Computed values

Q: What does LDA give for BiSi<sub>2</sub>TaO<sub>8</sub> (100) (I-4m2) (10.3 Å film)?
A: The EA is 4.7 eV.

Q: What does LDA give for rhombohedral sodium niobate (11-20) (R3c) (5.4 Å film)?
A: The EA is 2.6 eV.